Computed values

compound, symmetry, system, method, remark, average inverse phonon lifetime due to defects at 2 THz [ns⁻¹], average inverse phonon lifetime due to defects at 3 THz [ns⁻¹], average inverse phonon lifetime due to defects at 4 THz [ns⁻¹], average inverse phonon lifetime due to defects at 6 THz [ns⁻¹], average inverse phonon lifetime due to defects at 8 THz [ns⁻¹], average inverse phonon lifetime due to defects at 12 THz [ns⁻¹]
4H-SiC, P63mc, "Ge on C's site, 4H polytype, hexagonal (h) C site, neutral, 1e20 defects/cm³", r2SCAN + T-matrix and Boltzmann transport, this method missed its lab check, 0.52, 4.0, 28, 270, 100, 93